Simulation summary

Task: estimate the r2SCAN+rVV10 result for a B substitutional on Al in ordered AlSb$_{0.75}$As$_{0.25}$ (P$\bar{4}$3m, No. 215) (chemically ordered alloy).
Answer: Bader charge of the B atom in charge state 0 -0.16 e